At the HSE level, strontium aluminate in Ama2 shows a mean electron effective mass of 0.44 m_e. At the GGA-PBEsol level, ordered Mg0.6Zn0.3Hg0.1S0.2Te0.8 in Cm (biaxial ε_∥ = -2%, (100) plane) shows a calculated smallest direct gap of 0.413 eV.